DFT results

Tl at the Σ7 (321)[-111] symmetric tilt grain boundary in fcc Au, one solute atom per 0.95 nm²
functional: RPBE
remark: the same calculation in r2SCAN missed its lab check
E_seg at the most favorable segregation site, relative to a substitutional site in bulk Au (negative if bound): -0.45 eV